{"compound": "rhombohedral AgRuF6", "space_group": "R-3", "method": "HSE06", "electronic permittivity": 3.38, "refractive index": 1.84, "birefringence": 0.089, "reflectance below the gap": 0.087, "electronic polarisability [Å³ per formula unit]": 12.4}
{"compound": "Fe-1212 (Sr2YCu2FeO7)", "space_group": "Ima2", "method": "r2SCAN+U and HSE06", "electronic permittivity": 4.37, "ionic permittivity": 10.2, "refractive index": 2.09, "birefringence": 0.105, "reflectance below the gap": 0.125, "electronic polarisability [Å³ per formula unit]": 21.3}